{"formula": "bare (100)-oriented silicon surface with asymmetric dimers in a primitive (2×2) pattern", "case": "surface Si atom (bonded to 3 Si, and to Cl of the adsorbate; 0.3 Å below the adsorbate-free surface's top heavy atom; one of 2 alike) beside intact adsorbed SOCl2, coverage 0.85 per nm²", "xc": "PBEsol ΔSCF on r2SCAN+rVV10 geometries", "remark": "its lab check passed, but had no case like this; at best metastable, as a reacted form is lower; a bond of the surface opens", "Si 2p3/2 BE (vs. E_vac of the adsorbate-free surface, one-point calibration to experiment) [eV]": 105.15, "Si 2p3/2 binding energy shift relative to the substrate peak [eV]": 0.81}